Simulation summary

When TiAt2Br (space group Amm2, No. 38) is calculated with r2SCAN+rVV10, the electrons per atom (filled shells, Ti 3d) is 2.7, the band centre from the valence band top (filled shells, Ti 3d) is -2.45 eV, the electrons per atom (filled shells, At 6p) is 5.2, the band centre from the valence band top (filled shells, At 6p) is -2.69 eV, the electrons per atom (filled shells, Br 4p) is 5.3 and the band centre from the valence band top (filled shells, Br 4p) is -4.26 eV. When K2CeSi6O15 (space group C2/c) is calculated with r²SCAN, the electrons per atom (filled shells, Si 3p) is 0.9, the band centre from the valence band top (filled shells, Si 3p) is -4.28 eV, the electrons per atom (filled shells, O 2p) is 5.1 and the band centre from the valence band top (filled shells, O 2p) is -2.30 eV. We ran r²SCAN on La2Fe17C2 (space group C2/m, No. 12) and found that its electrons per atom (filled shells, La 5d) is 2.5, its band centre from the Fermi level (filled shells, La 5d) is -2.62 eV, its electrons per atom (filled shells, La 4f) is 0.2, its band centre from the Fermi level (filled shells, La 4f) is -1.85 eV, its electrons per atom (filled shells, Fe 3d) is 6.7 and its band centre from the Fermi level (filled shells, Fe 3d) is -2.58 eV. When Sr2PbSnSe4 (space group P2/m) is calculated with r2SCAN+rVV10, the electrons per atom (filled shells, Pb 6s) is 2.0, the band centre from the valence band top (filled shells, Pb 6s) is -7.26 eV, the electrons per atom (filled shells, Pb 6p) is 1.6, the electrons per atom (filled shells, Sn 5s) is 1.9, the band centre from the valence band top (filled shells, Sn 5s) is -5.39 eV and the electrons per atom (filled shells, Sn 5p) is 1.6. We ran r2SCAN+rVV10 on C4H6N4O3S2 (space group P-1, No. 2) and found that its electrons per atom (filled shells, C 2p) is 2.5, its band centre from the valence band top (filled shells, C 2p) is -5.01 eV, its electrons per atom (filled shells, H 1s) is 0.6, its band centre from the valence band top (filled shells, H 1s) is -5.92 eV, its electrons per atom (filled shells, O 2p) is 4.7 and its band centre from the valence band top (filled shells, O 2p) is -3.15 eV. We ran r²SCAN on YRuSi2 (space group P21/m) and found that its electrons per atom (filled shells, Y 4d) is 2.1, its band centre from the Fermi level (filled shells, Y 4d) is -2.62 eV, its electrons per atom (filled shells, Ru 4d) is 7.6, its band centre from the Fermi level (filled shells, Ru 4d) is -2.94 eV, its electrons per atom (filled shells, Si 3p) is 2.8 and its band centre from the Fermi level (filled shells, Si 3p) is -3.82 eV. We ran r2SCAN+rVV10 on Na3LiI4 (space group Cmmm) and found that its electrons per atom (filled shells, I 5p) is 5.7 and its band centre from the valence band top (filled shells, I 5p) is -1.07 eV. When Li3V2O4F2 (space group P21/m, No. 11) is calculated with r2SCAN+U, the electrons per atom (filled shells, V 3d) is 3.0, the band centre from the valence band top (filled shells, V 3d) is -3.53 eV, the electrons per atom (filled shells, O 2p) is 5.0, the band centre from the valence band top (filled shells, O 2p) is -4.56 eV, the electrons per atom (filled shells, F 2p) is 5.8 and the band centre from the valence band top (filled shells, F 2p) is -5.45 eV. We ran r2SCAN+rVV10 on C28H18Cl6 (space group P-1, No. 2) and found that its electrons per atom (filled shells, C 2p) is 3.1, its electrons per atom (filled shells, H 1s) is 0.7, its band centre from the valence band top (filled shells, H 1s) is -5.77 eV, its electrons per atom (filled shells, Cl 3p) is 5.1 and its band centre from the valence band top (filled shells, Cl 3p) is -3.21 eV. We ran r²SCAN on Y2Pd5Cu5 (space group Pmmm, No. 47) and found that its electrons per atom (filled shells, Y 4d) is 1.9, its band centre from the Fermi level (filled shells, Y 4d) is -2.97 eV, its electrons per atom (filled shells, Pd 4d) is 9.4, its band centre from the Fermi level (filled shells, Pd 4d) is -3.12 eV, its electrons per atom (filled shells, Cu 3d) is 9.8 and its band centre from the Fermi level (filled shells, Cu 3d) is -2.77 eV. We ran r2SCAN+rVV10 on PbAcO2Br (space group I4mm, No. 107) and found that its electrons per atom (filled shells, Ac 5f) is 0.5, its band centre from the valence band top (filled shells, Ac 5f) is -2.05 eV, its electrons per atom (filled shells, O 2p) is 4.8, its band centre from the valence band top (filled shells, O 2p) is -1.59 eV, its electrons per atom (filled shells, Br 4p) is 5.3 and its band centre from the valence band top (filled shells, Br 4p) is -2.24 eV. When Ba3PdSn3 (space group C2/m, No. 12) is calculated with r²SCAN, the electrons per atom (filled shells, Sn 5p) is 3.5 and the band centre from the Fermi level (filled shells, Sn 5p) is -1.66 eV. We ran r²SCAN on Mn2RuRh9 (space group P4/mmm) and found that its electrons per atom (filled shells, Mn 3d) is 5.5, its band centre from the Fermi level (filled shells, Mn 3d) is -2.82 eV, its electrons per atom (filled shells, Ru 4d) is 7.1, its band centre from the Fermi level (filled shells, Ru 4d) is -3.17 eV, its electrons per atom (filled shells, Rh 4d) is 8.2 and its band centre from the Fermi level (filled shells, Rh 4d) is -2.97 eV. We ran r²SCAN on La8GaGe2 (space group C2/m, No. 12) and found that its electrons per atom (filled shells, Ga 4p) is 2.1, its band centre from the Fermi level (filled shells, Ga 4p) is -1.38 eV, its electrons per atom (filled shells, Ge 4s) is 1.4, its band centre from the Fermi level (filled shells, Ge 4s) is -8.08 eV, its electrons per atom (filled shells, Ge 4p) is 2.8 and its band centre from the Fermi level (filled shells, Ge 4p) is -2.04 eV. We ran r2SCAN+rVV10 on PdTeSe (space group P3m1, No. 156) and found that its electrons per atom (filled shells, Se 4p) is 4.4 and its band centre from the Fermi level (filled shells, Se 4p) is -3.51 eV. We ran r2SCAN+rVV10 on La4GaNTe (space group Cmcm) and found that its electrons per atom (filled shells, Te 5p) is 4.3 and its band centre from the Fermi level (filled shells, Te 5p) is -4.07 eV. When Rh6Ga5Al (space group Immm) is calculated with r²SCAN, the electrons per atom (filled shells, Rh 4d) is 8.4, the band centre from the Fermi level (filled shells, Rh 4d) is -3.39 eV, the electrons per atom (filled shells, Ga 4s) is 1.0, the band centre from the Fermi level (filled shells, Ga 4s) is -8.45 eV, the electrons per atom (filled shells, Ga 4p) is 2.1 and the band centre from the Fermi level (filled shells, Ga 4p) is -5.02 eV. We ran r²SCAN on Zr2Pt3Al5 (space group Cmc21, No. 36) and found that its electrons per atom (filled shells, Zr 4d) is 3.0, its band centre from the Fermi level (filled shells, Zr 4d) is -2.33 eV, its electrons per atom (filled shells, Pt 5d) is 9.0, its band centre from the Fermi level (filled shells, Pt 5d) is -4.34 eV, its electrons per atom (filled shells, Al 3p) is 2.2 and its band centre from the Fermi level (filled shells, Al 3p) is -3.57 eV. When Ba4MgCd (space group P4/mmm, No. 123) is calculated with r²SCAN, the electrons per atom (filled shells, Ba 5p) is 6.0, the band centre from the Fermi level (filled shells, Ba 5p) is -14.50 eV, the electrons per atom (filled shells, Cd 4d) is 10 and the band centre from the Fermi level (filled shells, Cd 4d) is -8.88 eV. When CsRb2Au3 (space group P4/mmm, No. 123) is calculated with r²SCAN, the electrons per atom (filled shells, Cs 5p) is 6.0, the band centre from the valence band top (filled shells, Cs 5p) is -9.06 eV, the electrons per atom (filled shells, Rb 4p) is 6.0, the band centre from the valence band top (filled shells, Rb 4p) is -11.48 eV, the electrons per atom (filled shells, Au 5d) is 9.9 and the band centre from the valence band top (filled shells, Au 5d) is -2.63 eV. When LaRuAl (space group Pnma, No. 62) is calculated with r²SCAN, the electrons per atom (filled shells, Al 3p) is 1.9 and the band centre from the Fermi level (filled shells, Al 3p) is -2.74 eV. We ran r²SCAN on ZrAl2B6 (space group P6/mmm, No. 191) and found that its electrons per atom (filled shells, Zr 4d) is 3.2, its band centre from the Fermi level (filled shells, Zr 4d) is -4.28 eV, its electrons per atom (filled shells, Al 3p) is 1.4, its band centre from the Fermi level (filled shells, Al 3p) is -7.72 eV, its electrons per atom (filled shells, B 2p) is 2.6 and its band centre from the Fermi level (filled shells, B 2p) is -5.57 eV. When BaPtAuZn2 (space group I4mm, No. 107) is calculated with r²SCAN, the electrons per atom (filled shells, Ba 5p) is 6.0, the band centre from the Fermi level (filled shells, Ba 5p) is -13.61 eV, the electrons per atom (filled shells, Pt 5d) is 9.5, the band centre from the Fermi level (filled shells, Pt 5d) is -3.00 eV, the electrons per atom (filled shells, Au 5d) is 9.8 and the band centre from the Fermi level (filled shells, Au 5d) is -4.87 eV. When Ag5In2Sn (space group I4/mmm) is calculated with r²SCAN, the electrons per atom (filled shells, Ag 4d) is 9.8, the band centre from the Fermi level (filled shells, Ag 4d) is -5.23 eV, the electrons per atom (filled shells, In 5s) is 1.3, the band centre from the Fermi level (filled shells, In 5s) is -5.87 eV, the electrons per atom (filled shells, In 5p) is 2.4 and the band centre from the Fermi level (filled shells, In 5p) is -3.64 eV.